Simulation summary

γ-yttrium pyrosilicate, gallium-on-silicon substitution, 1 out of 8; PET-OMat-S (machine-learned potential); substitutional energy 4.53 eV
monoclinic Li2NbO3 (C2/m), antimony-on-niobium substitution, 1 out of 6; hybrid DFT (HSE06); substitutional energy 5.07 eV
MnPd9Au2 (P4/mmm), Pt substituting for Au, 1 in 8; DFT (r2SCAN); substitutional energy 0.25 eV
monoclinic Ge3Sn2 (C2/m), silicon-on-germanium substitution (site 2 of 3), 1 out of 18; DFT (LDA) (remark: doubtful: it includes the strain energy of another functional's geometry); substitutional energy 0.17 eV